DFT results

low-density amorphous SiO2, one H2O molecule, at one cell's bottleneck, centred 3.12 Å from the nearest atom of the undisturbed glass, closest contact H to O 2.25 Å by r²SCAN+rVV10 (remark: not checked against measurements; the glass is a bond-switching model; a lower path may be missing) -> Ea for permeation (highest transition state on the easiest route through the glass vs. the free gas) -0.26 eV, bottleneck energy of the easiest diffusion path through the glass, relative to the most stable site 0.24 eV, zero-point energy (ZPE) correction to the energy barrier for permeation 0.04 eV
porous organosilicate glass (SiCOH) with two methyl groups to three Si (modelled as Si27C18O45H54), one CH4 molecule, at one cell's bottleneck, centred 2.71 Å from the nearest atom of the undisturbed glass, closest contact H to H 2.41 Å by PBE0-D3(BJ) on r²SCAN+rVV10 geometries (remark: not checked against measurements; the glass is a bond-switching model; the gas only turns or shifts at the saddle; one of the path's saddles is unconfirmed, so the barrier may be too low; a lower path may be missing) -> Ea for permeation (highest transition state on the easiest route through the glass vs. the free gas) -0.14 eV, bottleneck energy of the easiest diffusion path through the glass, relative to the most stable site 0.12 eV
silicon oxycarbide (amorphous, 9 at% C, 0 at% H, model formula Si42C10O64), one Cl2 molecule by r²SCAN on r²SCAN+rVV10 geometries (remark: not checked against measurements; the glass is a bond-switching model; for the intact gas, which may also react with the glass; may be too low, as a cell with no path isn't counted; in some cells the top is approximate, as no saddle converged) -> median activation energy of permeability for 4 model cells (peak of the lowest-barrier path across the glass, gas-phase reference) 1.25 eV, median of ETS − E_min for diffusion over 4 cells (TS: highest point of the easiest path through the glass, min: lowest-energy site) 1.48 eV
organosilicate glass (SiCOH) with one methyl group to three Si (modelled as Si30C10O55H30), one NH3 molecule, at one cell's bottleneck, in a ring of 13 Si and 13 O atoms, centred 1.11 Å from the nearest atom of the undisturbed glass, closest contact H to H 2.08 Å by PBE0-D3(BJ) on r²SCAN+rVV10 geometries (remark: not checked against measurements; the glass is a bond-switching model; a lower path may be missing; the top is approximate, as no saddle converged) -> Ea for permeation (highest transition state on the easiest route through the glass vs. the free gas) 0.32 eV, bottleneck energy of the easiest diffusion path through the glass, relative to the most stable site 0.82 eV
hydrogenated amorphous carbon (a-C:H) with 36% H (modelled as C96H54), one triplet O2 molecule, at one cell's bottleneck, in a ring of 26 C atoms, centred 1.43 Å from the nearest atom of the undisturbed glass, closest contact O to H 1.70 Å by r²SCAN+rVV10 (remark: not checked against measurements; the glass is a bond-switching model; the search can miss sites where the gas takes an electron or reacts) -> Ea for permeation (highest transition state on the easiest route through the glass vs. the free gas) 1.64 eV, zero-point energy (ZPE) correction to the energy barrier for permeation 0.05 eV
amorphous SiO2 with one OH group to six Si (modelled as Si36O75H6), one NH3 molecule, at one cell's bottleneck, in a ring of 11 Si and 11 O atoms, centred 2.04 Å from the nearest atom of the undisturbed glass, closest contact H to O 2.18 Å by rev-vdW-DF2 on r²SCAN+rVV10 geometries (remark: not checked against measurements; the glass is a bond-switching model; one of the path's saddles is unconfirmed, so the barrier may be too low; a lower path may be missing) -> Ea for permeation (highest transition state on the easiest route through the glass vs. the free gas) 0.00 eV, bottleneck energy of the easiest diffusion path through the glass, relative to the most stable site 0.84 eV
amorphous SiOCN network in which 11% of the atoms are hydrogen (simulation cell Si40O40N18C10H14), one CO molecule, at one cell's bottleneck, in a ring of 8 Si, 1 C, 2 N and 5 O atoms, centred 2.18 Å from the nearest atom of the undisturbed glass, closest contact C to H 2.36 Å by r²SCAN+rVV10 (remark: not checked against measurements; the glass is a bond-switching model; for the intact gas, which may also react with the glass) -> Ea for permeation (highest transition state on the easiest route through the glass vs. the free gas) 0.21 eV, bottleneck energy of the easiest diffusion path through the glass, relative to the most stable site 0.53 eV, zero-point energy (ZPE) correction to the energy barrier for permeation 0.05 eV
amorphous fluorinated silicon oxide (SiOF) with 7 at.% fluorine (simulation cell Si36F8O68), one Ar atom by r²SCAN on r²SCAN+rVV10 geometries (remark: not checked against measurements; the glass is a bond-switching model) -> median activation energy of permeability for 5 model cells (peak of the lowest-barrier path across the glass, gas-phase reference) 0.88 eV, median of ETS − E_min for diffusion over 5 cells (TS: highest point of the easiest path through the glass, min: lowest-energy site) 0.93 eV